| Formula | Space group | Method | ΔEf [eV atom⁻¹] |
|---|---|---|---|
| WHfSi2 | P21/m | HSE06 | -0.40 |